DFT results

Q: What does r2SCAN give for CoPd4Zn in P4/mmm (at 12 GPa) (remark: doubtful: the cells may be in different spin or electronic states, so their differences needn't come from the stated change)?
A: The net moment is 0.5 μB per atom.

Q: What does PBEsol give for EuAgSF in P4/nmm, no. 129?
A: The volume is 17 Å³ per atom.

Q: What does r2SCAN give for Y3ScGeBiS2 in Pm?
A: The mean distance from the S site to its 6 nearest neighbours is 2.861 Å.

Task: estimate the PBEsol result for HfSn7B4N4 in Cm, no. 8.
Answer: density of states within about 0.4 eV of the Fermi level 0.269 states/eV per atom

Task: estimate the MACE-MPA-0 (machine-learned potential) result for LaPt4Si in Cmmm, no. 65.
Answer: volume 18 Å³ per atom

Q: What does PBEsol give for In4SiS4 in Cc, no. 9 (-1% uniaxial strain along [010])?
A: The longest distance from In to its first shell of neighbours is 3.674 Å and the mean transverse strain is 0.414 %.

Q: What does r2SCAN give for In5AuSb6 in C222, no. 21 (on the lattice of In5GaSb6)?
A: The density of states within about 0.4 eV of the Fermi level is 0.384 states/eV per atom.

Q: What does HSE06 give for Cd3Y2O6 in R3m (on the lattice of Mg3Y2O6)?
A: The theoretical smallest direct gap is 2.247 eV.

Q: What does r2SCAN give for Hf2CoCu3Al2 in P3m1 (+1.6% uniaxial strain along [11-20])?
A: The density of states within about 0.2 eV of the Fermi level is 0.487 states/eV per atom, the energy relative to the unstrained cell is 2.545 meV/atom and the uniaxial stress, positive in tension is 3.377 GPa.

Q: What does PBEsol give for LaY2Co4Ga2 in C2/m, no. 12 (+2.25% uniaxial strain along [001])?
A: The density of states within about 0.2 eV of the Fermi level is 0.912 states/eV per atom, the spin polarisation near the Fermi level is -9.95 %, the largest spin moment on one atom is 0.451 μB, the energy relative to the unstrained cell is 1.970 meV/atom and the uniaxial stress, positive in tension is 1.662 GPa.

Task: estimate the PBEsol result for a two-dimensional (2D) nanosheet of WMoS3Se (remark: doubtful).
Answer: ionization potential 5.9 eV

Q: What does PBEsol give for Pb3S2Te in P6_3mc, no. 186?
A: The volume is 36 Å³ per atom.

Q: What does PBEsol give for Cs2CoSeSF in Cm (remark: doubtful: it relaxed to a cell whose proportions differ from the given one's by over 8%)?
A: The energy of formation is -1.2 eV per atom.

Q: What does HSE06 give for ZnS in P3m1 (-2.4% biaxial strain in the (11-20) plane, other dimensions held)?
A: The mean electron mass is 0.21 electron masses.
In experiments on unstrained ZnS (phase not stated), the electron mass is 0.27 m_e (300 K, zincblende and wurtzite not distinguished).

Task: estimate the r2SCAN result for HfZr3O8 in P1, no. 1 (+1.5% biaxial strain in the (001) plane).
Answer: hole mass (harmonic mean over directions) 1.790 m_e, energy relative to the unstrained cell 6.755 meV/atom and mean in-plane stress, positive in tension 6.673 GPa

Task: estimate the rVV10 result for C6H21AlN3P in Cc, no. 9.
Answer: mean distance from the Al site to its 3 nearest neighbours 1.610 Å

Task: estimate the PET-OMAD-S+D3(BJ) (machine-learned potential) result for Ag2TeCl6 in R-3, no. 148 (+0.5% biaxial strain in the (11-20) plane).
Answer: energy relative to the unstrained cell 0.118 meV/atom and mean in-plane stress, positive in tension 0.154 GPa

Q: What does LDA give for Ta6PtAl in Pm-3, no. 200 (remark: doubtful: it includes the strain energy of another functional's geometry)?
A: The energy of formation is -0.3 eV per atom.

Task: estimate the PBEsol result for La2Ir4GeSi3 in P-4m2 (remark: doubtful).
Answer: density of states within about 0.2 eV of the Fermi level 0.573 states/eV per atom

Q: What does PBEsol give for NiCu4Al2 in R-3m (+0.8% uniaxial strain along [11-20])?
A: The density of states within about 0.2 eV of the Fermi level is 0.374 states/eV per atom, the energy relative to the unstrained cell is 0.221 meV/atom and the uniaxial stress, positive in tension is 0.860 GPa.

Task: estimate the PBEsol result for TiTa5Ge3 in R3.
Answer: theoretical band gap 0.0 eV

Q: What does r2SCAN give for GaIn5As3Sb3 in Pmm2, no. 25 (+3.6% uniaxial strain along [100])?
A: The lattice constant a is 4.584 Å, the lattice constant b is 13.31 Å, the lattice constant c is 6.138 Å, the density is 5.472 g/cm³, the mean distance to the nearest neighbour is 2.657 Å and the shortest distance from Sb to its first shell of neighbours is 2.649 Å.

Task: estimate the HSE06 result for rocksalt CaO (-3.6% biaxial strain in the (110) plane, other dimensions held).
Answer: mean distance to the nearest neighbour 2.313 Å, shortest distance from O to its first shell of neighbours 2.313 Å and longest distance from O to its first shell of neighbours 2.356 Å

Task: estimate the r2SCAN result for ZrTa2Si2 in P4/mbm, no. 127.
Answer: energy of formation -0.7 eV per atom